Simulation summary

DFT (r2SCAN) predicts that Ag on Al's site in wurtzite AlN (space group P63mc) (net spin 2 μB at charge 0 and 1 μB at charge -1) (remark: such barriers missed their lab check, and real ones can be far lower) has a Marcus capture barrier (hole capture at charge -1) of 0.39 eV.

r2SCAN ΔSCF on r2SCAN+rVV10 geometries gives a C atom (in C2H6GaO3; bonded to 3 H and Ga) of the adsorbed product of the step O-GaMe2* + O3 → O-GaMe(OOOMe)* (earlier: GaMe3 binds at O-H and loses Me as CH4) on α-cristobalite SiO2(101) with 4.9 single silanols per nm² (coverage 0.61 per nm²) (remark: not checked against measurements; the product may have lower forms) a core-level C 1s binding-energy shift (relative to C bonded to 3 H and Ga in gaseous GaMe3) of 0.24 eV, an initial-state part of the C 1s shift (relative to C bonded to 3 H and Ga in gaseous GaMe3) of 0.81 eV and a final-state (screening) part of the C 1s shift (relative to C bonded to 3 H and Ga in gaseous GaMe3) of -0.57 eV.

DFT (PBEsol) predicts that sphalerite-type GaN with Be and Ge occupying 25% and 25% of the cation sublattice, respectively (stress-free, one quasi-random Ga24Be12Ge12N48 cell) (remark: not checked against measurements) has an energy relative to the wurtzite phase of -4.7 meV per formula unit.

r2SCAN molecular dynamics gives the recoil ejection of Hf from the surface of initially bare amorphous HfO2, then modified (added HCl: 2.5 per nm²) (kick along the outward normal to the Hf atom, which has 5 Hf-O and 2 Hf-Cl bonds to the surface and lies 1.56 Å below the highest atom, 1.19 nm² cell at 0 K, one trajectory after a recoil of 19.06 eV, the departing fragment being the kicked atoms with any ligands that hung on them, less any that have broken away) (remark: may be off, as the trajectory didn't conserve energy well; a learned potential made the glass) a kinetic energy of the departing fragment along the normal (at 131.8 fs) of 1.15 eV, a kinetic energy of the departing fragment along the normal (at 185.8 fs) of 0.75 eV, a kinetic energy of the departing fragment along the normal (at 230.8 fs) of 2.11 eV, a kinetic energy of the departing fragment along the normal (at 263.33 fs) of 1.92 eV and a kinetic energy of the departing fragment along the normal (at 305.67 fs) of 0.73 eV.